DFT results

## As2Hf3PRu3 (space group P3, #143)
GGA-PBEsol results
N(E) within ~0.4 eV of E_F: 0.483 states/eV per atom

## L10 FeNi (space group P4/mmm, #123), neutral V_Fe, periodic cell with 32 atoms
GGA-PBEsol results
N(E) within ~0.4 eV of E_F: 0.911 states/eV per atom
spin polarization around the Fermi energy: -26.63 %
total spin magnetic moment of the cell: 48.44 μ_B
maximum local spin moment: 2.705 μ_B

## Cu2HfIn2O8Sn (space group Imm2, #44)
vdW-DF-cx results
N(E) within ~0.4 eV of E_F: 0.312 states/eV per atom
spin polarization around the Fermi energy: -29.80 %
maximum local spin moment: 0.145 μ_B

## Si5Sn3 (space group R3m, #160), neutral V_Si (site 5 of 5), periodic cell with 32 atoms
RPBE results
N(E) within ~0.4 eV of E_F: 0.164 states/eV per atom

## N6SnTi5 (space group C2/m, #12), Pb_Ti (site 1 of 3), 1/10 substitution
GGA-PBE results
N(E) within ~0.4 eV of E_F: 0.392 states/eV per atom

## Al7CuLa2 (space group P4mm, #99), Ag_Cu, 1/4 substitution
GGA-PBEsol results
N(E) within ~0.4 eV of E_F: 0.384 states/eV per atom

## Al3IrRh2 (space group C2/m, #12)
WC results
remark: doubtful
N(E) within ~0.4 eV of E_F: 0.284 states/eV per atom

## BaMg2Pb2 (space group P4/nmm)
PW91 results
remark: doubtful
N(E) within ~0.4 eV of E_F: 0.249 states/eV per atom

## N8Nb7Ti (space group Pmm2, #25), Ta_Nb (site 5 of 5), 14.3% Ta doping
LDA results
N(E) within ~0.4 eV of E_F: 0.280 states/eV per atom

## MoSi4W (space group C2/m, #12), neutral Mo_W, periodic cell with 36 atoms
GGA-PBEsol results
N(E) within ~0.4 eV of E_F: 0.122 states/eV per atom

## MnS (space group Fm-3m)
LDA results
N(E) within ~0.4 eV of E_F: 0.842 states/eV per atom
spin polarization around the Fermi energy: -33.49 %
maximum local spin moment: 3.185 μ_B
experiment: MnS (α, Fm-3m): ordered moment 5 μB (for Mn, low temperature, neutron diffraction)

## C15b AuBe5, Si_Be (6-fold site), 2.5% Si doping
GGA-PBE results
N(E) within ~0.4 eV of E_F: 0.172 states/eV per atom